formula	case	functional	remark	domain-wall motion barrier without the defect, for the same wall area [eV]
H in place of O at the 180° domain wall on (100) in polar orthorhombic (Pca21) Hf0.5Zr0.5O2	with the tetragonal pattern reversed and the polar layers in register, cations ordered in planes that alternate along c, charge +1, defect at (0.25, 0.75, 0.25) of the non-polar parent's cell, 3-fold O site, one defect per 51 Å² of wall, wall moving with oxygen crossing the cation plane	PBEsol on r2SCAN+rVV10 geometries	not checked against measurements	0.116
La in place of Hf paired with a vacancy of O at the 180° domain wall on (010) in polar orthorhombic (Pca21) Hf0.5Zr0.5O2	with the tetragonal pattern reversed and the polar layers in register, which is locally Pbca, cations ordered in planes that alternate along c, charge +1, defect at (0, 0, 0) and (0.25, -0.25, -0.25) of the non-polar parent's cell, 3-fold O site, one defect per 53 Å² of wall, wall moving with oxygen crossing the cation plane	PBEsol on r2SCAN+rVV10 geometries	not checked against measurements	0.729